At the HSE06 level, stannite Cu2HgGeS4 (space group I-42m, No. 121) shows an energy of formation of -0.41 eV per atom.
According to r2SCAN, YPd2Ga (space group Pnma, No. 62) has a resistivity at 300 K of a square wire 8 nm wide in r2SCAN, with any correction for spin-orbit coupling of 39.5 μΩ cm, a Drude lifetime of the electrons at 300 K in r2SCAN, with any correction for spin-orbit coupling of 8.0 fs, a phonon-limited resistivity at 77 K by Ziman's formula in r2SCAN, with any correction for spin-orbit coupling of 9.51 μΩ cm, a plasma energy in r2SCAN, with any correction for spin-orbit coupling of 3.57 eV, a rise of the phonon-limited resistivity with temperature at 300 K in r2SCAN, with any correction for spin-orbit coupling of 0.348 % per K and a ratio of the highest to the lowest resistivity by direction in r2SCAN, with any correction for spin-orbit coupling of 2.50.
At the HSE06 level, SrLaMgRuO6 (space group Pc, No. 7) (remark: without scattering by spins) shows a lattice thermal conductivity along a at 300 K by the Boltzmann equation in HSE06 of 3.75 W/(m K), a lattice thermal conductivity along b at 300 K by the Boltzmann equation in HSE06 of 3.14 W/(m K), a lattice thermal conductivity along c at 300 K by the Boltzmann equation in HSE06 of 3.69 W/(m K), a mean lattice thermal conductivity with one isotope of each element at 300 K by the Boltzmann equation in HSE06 of 3.45 W/(m K) and a lattice thermal conductivity in its best direction at 300 K by the Boltzmann equation in HSE06 of 3.82 W/(m K).
At the r2SCAN+rVV10 level, SrGa4Se7 (space group Pc) (temperature: 300) shows a lattice thermal conductivity in its best direction at 300 K by the Boltzmann equation in r2SCAN of 0.86 W/(m K), a mean lattice thermal conductivity with one isotope of each element at 300 K by the Boltzmann equation in r2SCAN of 0.64 W/(m K), a share of the heat-carrying phonons' scattering that is by four-phonon collisions at 300 K by the Boltzmann equation in r2SCAN of 12.9 %, a free path beyond which half of the heat is carried at 300 K by the Boltzmann equation in r2SCAN of 14.3 nm, a lattice thermal conductivity along a at 300 K by the Boltzmann equation in r2SCAN of 0.84 W/(m K) and a lattice thermal conductivity along b at 300 K by the Boltzmann equation in r2SCAN of 0.52 W/(m K).
At the phonons alone in r2SCAN, at 300 K level, Sc5Ti3N8 (space group R-3m, No. 166) shows a mean free path of electrons at 300 K in r2SCAN, with any correction for spin-orbit coupling of 8.3 nm and a phonon-limited resistivity at 300 K of 15.37 μΩ cm.
According to G₀W₀@r2SCAN, Al5As3S3 (space group Pmm2, No. 25) has a complexity factor of the holes by G0W0 of 4.4, a hole mass by G0W0, in the lightest direction of 0.16 mₑ, an assured complexity factor of the holes by G0W0 of 4.4 and an assured density-of-states mass of the holes by G0W0 of 1.05 mₑ.
According to r2SCAN, BaW2O6 (space group C2/m, No. 12) has a lattice thermal conductivity along a at 300 K by the Boltzmann equation in r2SCAN of 6.61 W/(m K), a lattice thermal conductivity along b at 300 K by the Boltzmann equation in r2SCAN of 5.91 W/(m K), a lattice thermal conductivity along c at 300 K by the Boltzmann equation in r2SCAN of 2.82 W/(m K), a free path beyond which half of the heat is carried at 300 K by the Boltzmann equation in r2SCAN of 19.2 nm, a mean lattice thermal conductivity with one isotope of each element at 300 K by the Boltzmann equation in r2SCAN of 5.13 W/(m K) and a share of the heat-carrying phonons' scattering that is by four-phonon collisions at 300 K by the Boltzmann equation in r2SCAN of 7.0 %.
According to r2SCAN, Ba4Hf3O10 (space group I4/mmm, No. 139) has a shear modulus of 82 GPa and a Young's modulus of 206 GPa.